Simulation summary

crystal; system; theory; remark; result
bcc Mo(110) / 7.1 Cl atoms per nm² / bcc W(110) junction; bottom-up layer order, up to 0.3% applied strain, close-packed rows parallel; r2SCAN + Landauer transport; "this method missed its lab check on sharp joins of pure metals; an idealized interface; a lower structure may exist"; "RA 1.90 fΩ m²; average probability that an electron coming from the lower Mo is reflected 70.7 %; mean reflection coefficient for electrons arriving from the top W layer 58.0 %; Landauer conductance per unit area 0.3385 ×10¹⁵ S/m²"
the bcc W(110) / 12.3 F atoms per nm² / bcc W(110) junction; listed from the bottom up, close-packed rows parallel; PBEsol with spin–orbit coupling + Landauer transport; "the same calculation in r2SCAN missed its lab check on sharp joins of pure metals; an idealized interface"; "RA 3.52 fΩ m²; mean electron reflection probability 72.4 %; Landauer conductance per unit area 0.2058 ×10¹⁵ S/m²"